A neutral Ag-on-Pt antisite (Ag_Pt) in rhombohedral PtAgF₆ (space group R3̄, No. 148) (32-atom cell) was studied in PBEsol, where its density of states within about 0.4 eV of the Fermi level equals 0.603 states/eV per atom.
Within HISS, Pt substituting for Fe in D019 Fe3Ga (space group P63/mmc) (16.7% Pt) (remark: doubtful: the cell isn't fully relaxed) is found to have a density of states within about 0.4 eV of the Fermi level of 0.339 states/eV per atom, a spin polarisation near the Fermi level of -37.36 %, a net spin moment of the cell of 14.39 μB and a largest spin moment on one atom of 3.203 μB.
A neutral Sn self-interstitial (Snᵢ) in rhombohedral AuIn₂Sn₂Sb (space group R3̄m, No. 166) (24-atom cell) was studied in LDA (remark: doubtful: the cells may differ in a second way, such as a distortion that only some of them made, so their differences needn't come from the stated change), where its density of states within about 0.4 eV of the Fermi level equals 0.425 states/eV per atom.
monoclinic Hf₃WO₈ (space group P2, No. 3) was studied in r2SCAN, where its density of states within about 0.4 eV of the Fermi level equals 0.505 states/eV per atom.
Within PBEsol, a neutral vacant Ni site (Va_Ni) (site 3 of 7) in orthorhombic CoPdNi₁₄ (space group Amm2, No. 38) (48-atom cell) is found to have a density of states within about 0.4 eV of the Fermi level of 1.493 states/eV per atom, a spin polarisation near the Fermi level of -67.59 % and a largest spin moment on one atom of 1.829 μB.
WPt2 (space group Immm) was studied in AM05, where its density of states within about 0.4 eV of the Fermi level equals 0.522 states/eV per atom.
Pd substituting for Pt in PtNi3CuAl3 (space group P4mm) (1 in 4) was studied in r²SCAN+rVV10, where its density of states within about 0.4 eV of the Fermi level equals 0.408 states/eV per atom.
Within HISS, rhombohedral WCo₄NiSi₉ (space group R3m, No. 160) is found to have a density of states within about 0.4 eV of the Fermi level of 0.207 states/eV per atom.
Within PBEsol, Hf substituting for Nb (Hf_Nb) (site 2 of 2) in trigonal Ta₃Nb₂Mo₂P₇ (space group P3m1, No. 156) (1 in 6) is found to have a density of states within about 0.4 eV of the Fermi level of 0.335 states/eV per atom.
Within SCAN, a neutral Hf-on-Ti antisite (Hf_Ti) in cubic ordered Hf₀.₅Ti₀.₅Cr₂ (space group F4̄3m, No. 216) (24-atom cell) is found to have a density of states within about 0.4 eV of the Fermi level of 0.674 states/eV per atom.
Within r2SCAN, monoclinic La₅TlSeS₃ (space group Cm, No. 8) is found to have a density of states within about 0.4 eV of the Fermi level of 0.457 states/eV per atom and an energy of mixing from La5TlSe4 and La5TlS4 in the I4/m structure of 4.705 meV/atom.
Within PBEsol, a neutral Ag vacancy (site 5 of 7) in Au3Ag7In2 (space group P3m1) (48-atom cell) is found to have a density of states within about 0.4 eV of the Fermi level of 0.323 states/eV per atom.
A neutral vacant Sn site (Va_Sn) (site 2 of 3) in orthorhombic AgSn₅ (space group Fmmm, No. 69) (24-atom cell) was studied in rev-vdW-DF2, where its density of states within about 0.4 eV of the Fermi level equals 0.450 states/eV per atom.
Within rev-vdW-DF2, monoclinic Zr₂Ta₂MoC₅ (space group C2/m, No. 12) is found to have a density of states within about 0.4 eV of the Fermi level of 0.298 states/eV per atom.
monoclinic La₃NiCu₃ (space group C2/m, No. 12) was studied in vdW-DF, where its density of states within about 0.4 eV of the Fermi level equals 0.798 states/eV per atom.
A neutral S-on-Se antisite (S_Se) (site 5 of 6) in trigonal TaSn₃S₂Se₆ (space group P3m1, No. 156) (36-atom cell) was studied in rev-vdW-DF2, where its density of states within about 0.4 eV of the Fermi level equals 0.219 states/eV per atom.